1. TaVC (space group P3m1), (11-20) surface, 4.5 Å film: WC computed bandgap energy 0.0 eV
2. ilmenite-type MgTiO₃: RPBE computed bandgap energy 3.8 eV [measured: band gap = 3.7 eV (geikielite)]